DFT results

We ran GFN1-xTB (tight binding) on ordered Ge₀.₁₂₅Si₀.₈₇₅ (space group P4̄3m, No. 215) (uniaxial strain ε = -2% along [111]) and found that its energy difference ΔE with respect to the unstrained lattice is 3.822 meV atom⁻¹ and its axial stress under uniaxial loading (tensile positive) is -2.744 GPa.